| Formula | Symmetry | Case | Theory | Remark | Result | experiment |
|---|---|---|---|---|---|---|
| Hf2NiH2 | I4/mmm | - | r²SCAN | the magnetic order is undecided | total magnetic moment per atom 0.00 Bohr magnetons per atom | - |
| Ag2TmAsS4 | P1 | - | HSE | 4f levels left out | calculated minimum vertical gap between the valence and conduction bands 1.66 eV | - |
| Cs5Lu3Sn8O23 | P-1 | - | r²SCAN | - | atomic volume 19.1 Å3/atom | - |
| B2S3 (boron sulfide) | P1 | - | HSE | - | calculated band gap 3.34 eV | B2S3 (phase not stated): band gap 3.7 eV |
| LiBF4 (lithium tetrafluoroborate) | Cmcm | - | r²SCAN | - | high-frequency dielectric constant ε∞ 1.82; minimum optical vibrational frequency 62 cm⁻¹; highest phonon frequency at Γ with the non-analytical term correction 1234 cm⁻¹; polar coupling factor 1/ε(∞) − 1/ε(0) 0.343 | - |
| IClF2 | Pnma | - | r2SCAN+D4 | - | atomic volume 23.2 Å3/atom | - |
| Ba4GeTe2 | Cmcm | - | HSE | - | calculated minimum vertical gap between the valence and conduction bands 0.61 eV | - |
| CuNbO2F2 | Cmcm | - | r²SCAN | - | total magnetic moment per atom 0.00 Bohr magnetons per atom | - |
| SnPbNa2F6 | R3 | - | GGA-PBEsol | - | density 5.01 g/cm³ | - |
| HfLi2S3 | R-3 | - | r2SCAN+rVV10 | - | total magnetic moment per atom 0.00 Bohr magnetons per atom | - |
| Zr2BaP3 | P-3m1 | - | r²SCAN | - | density 5.08 g/cm³; energy above the convex hull of competing phases 29 meV per atom; atomization energy per atom 5.35 eV atom⁻¹; electronic DOS g(EF) 0.32 per eV per atom | - |
| ReBiCs2O6 | R3m | - | HSE | - | calculated band gap 3.85 eV | - |
| CaAl4O7 | R-3 | gap: G0W0 | the Bethe-Salpeter equation (on r2SCAN's bands) | - | Bethe-Salpeter binding energy Eb of the first singlet exciton 1.045 eV; E(first non-dark singlet) − E(S1) 0.000 meV; singlet–triplet energy gap ΔEST 132.4 meV | - |
| AuPtSbTe3 | P3m1 | - | r2SCAN+D4 | - | total magnetic moment per atom 0.00 Bohr magnetons per atom | - |
| Al2IrOs | Fm-3m | - | GGA-PBEsol | - | total magnetic moment per atom 0.00 Bohr magnetons per atom | - |
| Sn3ZnCuP5 | C2 | - | r2SCAN+rVV10, averaged at 300 K | - | avg. mh* 0.32 m0 | - |
| FeNiSb4 | P2/m | - | r2SCAN, from the Fermi surface | - | ⟨ħω_p⟩ 3.22 eV | - |
| AlTl2KF6 | Fm-3m | - | r²SCAN | - | formation energy -2.98 eV atom⁻¹ | - |
| AlLi3Ge | R3m | - | r2SCAN, for the best-conducting or the mean polarisation | - | lowest plasmon energy for the electric field along the most conductive direction or averaged over directions 13.66 eV | - |
| RhThP | I4_1md | - | r²SCAN | - | density 10.20 g/cm³; energy above the convex hull of competing phases -32 meV per atom; atomization energy per atom 6.36 eV atom⁻¹; electronic DOS g(EF) 0.55 per eV per atom | - |
| VNICl3 | P-1 | - | HSE | - | calculated band gap 2.39 eV | - |
| TaO2I | Cmcm | - | r²SCAN | - | total magnetic moment per atom 0.00 Bohr magnetons per atom | - |
| Pb2RuC6N6 | P-3 | - | r2SCAN+rVV10 | - | calculated minimum vertical gap between the valence and conduction bands 3.81 eV | - |
| triclinic rubidium niobate | - | - | HSE | - | calculated minimum vertical gap between the valence and conduction bands 5.07 eV | - |